Calculated properties

| compound | symmetry | method | net spin moment [μB/atom] |
|---|---|---|---|
| Cr8HfTi7F48 | I4/mmm, #139 | r²SCAN+U | 0.00 |